DFT results

r²SCAN run on Ca2SiZn (P21/m) finished: bulk modulus = 45 GPa
r²SCAN run on La4Ni3Zn (Pmm2) finished: bulk modulus = 50 GPa
r2SCAN+rVV10 run on AsBa2SbSn (P21/m) finished: bulk modulus = 31 GPa
r²SCAN run on YPdGa3 (I-4m2) finished: bulk modulus = 103 GPa